HgSnCs2Br6 (No. 148), +3.6% biaxial strain in the (0001) plane, other dimensions held
functional: HSE06
calculated lowest direct bandgap: 1.762 eV
ΔE vs. the undeformed cell: 15.01 meV per atom
mean in-plane stress σ_∥ (positive = tensile): 1.599 GPa